Simulation summary

formula, space group, system, expt., functional, remark, result
"CF on NH-covered TiN(111) (θ = 1 ML NH, next-layer N sites)", -, "coverage 1.08 per nm², reacted: split into CHN (with NH from the surface, unbound) and F (on Ti), 1 C-F bond opened", -, r²SCAN+rVV10, not checked against measurements; an idealized termination; other products may be lower, E_ads for reactive adsorption from the gas phase (negative if exothermic) -4.18 eV
gaseous BiBr2⁺, -, "singlet, cation of: bismuth dibromide", -, ωB97X-D3(BJ), -, ZPE 0.040 eV
Y-doped wurtzite GaN with Y on 4.17% of cation sites, -, "zero stress, one Ga46Y2N48 special quasirandom structure (SQS), single-domain", -, DFT (r2SCAN), the same calculation in r2SCAN+rVV10 missed its lab check, "piezoelectric modulus d33 3.3 pm/V; piezoelectric modulus d31 -1.6 pm/V; piezoelectric modulus d15 -3.3 pm/V; substrate-clamped piezoelectric response d33,f along c 2.35 pm/V"
the second transition state in the aqueous cleavage of the Si-O bond of SiF2-O in the ring SiF2O(SiH2O) (a cluster model of strained SiO2) by F⁻, -, "3 further explicit waters, etchant at 1 mol/L, associative path; at this point: Si-O breaks", -, B3LYP-D4/C-PCM, -, Si-O bond distance (bond to the leaving group) 2.357 Å; magnitude of the imaginary frequency ν‡ 195 cm-1
gas-phase dissociative electron attachment e⁻ + ZnMe(OSiH3) → ZnMe + SiH3O⁻, -, -, -, PBE0-D3(BJ)//ωB97X-D3(BJ), not checked against measurements, thermochemical reaction threshold ΔE(0 K) 1.43 eV
rutile GeO2, -, directionally averaged, -, HSE06 (partly with r²SCAN force constants) + Boltzmann transport (3- and 4-phonon and isotope scattering), not checked against measurements, phonon thermal conductivity at room temperature with mean free paths limited to 20 nm by boundary scattering 15.2 W/(m K); phonon thermal conductivity at room temperature with mean free paths limited to 100 nm by boundary scattering 27.9 W/(m K); phonon thermal conductivity at room temperature with mean free paths limited to 1000 nm by boundary scattering 42.7 W/(m K)
aniline adsorbed on bare Ru(0001), -, "coverage 0.99 per nm², intact", -, rev-vdW-DF2, -, d_min(C_ads-Ru_surf) 2.16 Å
α-cristobalite SiO2(101) with 4.9 Si-CH3 per nm², -, "C atom (in C4H12N2Sn, which has no bond to the surface; bonded to 3 H and N; one of 4 alike) of reacted Sn(NMe2)4 (split into C7H21N3Sn (with CH3 from the slab, with no bond to the surface) and C2H6N (on Si)), coverage 0.61 per nm²", -, r²SCAN ΔSCF on r²SCAN+rVV10 geometries, not checked against measurements; other products may be lower, "C 1s XPS peak shift in binding energy, referenced to the C site bonded to 3 H and N in the gas-phase TDMASn precursor -0.95 eV; C 1s BE shift (initial-state only, vs. C bound to 3 H and N in TDMASn gas) -0.34 eV; final-state (screening) part of the C 1s shift (relative to C bonded to 3 H and N in gaseous Sn(NMe2)4) -0.61 eV"
cubic Al (7 7 5) surface, Fm-3m, "stepped surface with (111) terraces, unreconstructed", Al (Fm-3m): work function = 4.1 eV (typical value), DFT (PBEsol), not checked against measurements, workfunction 4.11 eV
the reaction SiFCH3* → CH3* + SiF* on Si-terminated TaSi2(10-12), -, -, -, r²SCAN+rVV10//rev-vdW-DF2, "the same calculation in rev-vdW-DF2 missed its lab check; the barrier may be too low, as DFT didn't follow the whole path", "ETS − EIS, with the adsorbed reactant as initial state 0.94 eV"
tetragonal La-Pd-Pb compound La2Pd2Pb, P4/mbm, relaxed using the r2SCAN functional, -, LAK + Boltzmann transport with a constant mean free path, not checked against measurements, transverse orbital magnetoresistance Δρ/ρ at Bλ = 100 T nm (averaged over three axes) 2.0 %; transverse orbital magnetoresistance Δρ/ρ at Bλ = 1000 T nm (averaged over three axes) 48 %; three-axis-averaged longitudinal orbital magnetoresistance at Bλ = 100 T·nm 0.76 %; three-axis-averaged longitudinal orbital magnetoresistance at Bλ = 1000 T·nm 8.5 %
Al(CH3CH(CH2)CH3)3 adsorbed on Al/Ni-terminated NiAl(110) precovered with 12.2 Al per nm², -, supercell area of 1.64 nm², -, optB88-vdW//rev-vdW-DF2, the same calculation in rev-vdW-DF2 missed its lab check on clean surfaces; an adsorbed state may be short-lived, change in E_ads with respect to the pristine surface (positive = less strongly bound) 0.08 eV
hydroxylated (001) surface of anatase TiO2 with 4.7 terminal OH groups per nm², -, "surface O atom (bonded to Ti, and to Ti of the adsorbate; 0.3 Å above the adsorbate-free surface's top heavy atom) beside the adsorbed product of the step O-Ti(OiPr)3* + H2O → O-Ti(OH)(OiPr)2* + iPrOH (earlier: Ti(OiPr)4 binds at O-H and loses OiPr as iPrOH), adsorbed at an areal density of 0.78/nm²", -, r²SCAN ΔSCF on r²SCAN+rVV10 geometries, "its lab check passed, but had no case like this; the real surface's full reconstruction is left out; the product may have lower forms", "O 1s binding energy (referenced to the vacuum level of the adsorbate-free surface, calibrated to one measured line) 535.43 eV; O 1s CLS relative to the substrate component -0.23 eV; initial-state O 1s chemical shift referenced to the substrate signal -0.46 eV; final-state contribution to the O 1s core-level shift relative to the substrate peak 0.23 eV"
tetragonal Zr-Al compound ZrAl3 (1 0 1) surface, I4/mmm, "outer planes as cut: Al/Al/Al/Al at depths of 0.0/0.5/1.0/1.5 Å, number 1 by rising energy of 2 such terminations, which differ deeper down, axes: 4.0 × 4.0 × 17.3 Å", -, r²SCAN+rVV10//rev-vdW-DF2, not checked against measurements, surface energy (at mid-range chemical potentials) 1.88 J/m^2
gaseous Ni(OH)(acac), -, name: (acetylacetonato)(hydroxo)nickel, -, binary-encounter-Bethe (BEB) theory on Hartree-Fock orbitals with an ωB97M-V threshold, not checked against measurements; its ionization threshold is unsure; Hartree-Fock's electronic state may differ from DFT's, "electron-impact ionization rate constant (Maxwellian EEDF, Te = 2 eV) 3.2e-16 m³/s; electron-impact ionization rate constant (Maxwellian EEDF, Te = 3 eV) 2.5e-15 m³/s; electron-impact ionization rate constant (Maxwellian EEDF, Te = 5 eV) 1.7e-14 m³/s; electron-impact ionization rate constant (Maxwellian EEDF, Te = 10 eV) 9.7e-14 m³/s"
gas-phase reaction W(NtBu)2(NMe2)2 + H2O → W(NtBu)2(NMe2)(OH) + HNMe2, -, -, -, transition-state theory on r²SCAN-D4//PBE0-D3(BJ), not checked against measurements; the barrier from the reactants' complex may be much higher, log10 of the reaction frequency per molecule (s⁻¹) in 100 Pa of co-reactant at 200 °C -0.3; log10 of the reaction frequency per molecule (s⁻¹) in 100 Pa of co-reactant at 300 °C 0.0; log10 of the reaction frequency per molecule (s⁻¹) in 100 Pa of co-reactant at 400 °C 0.2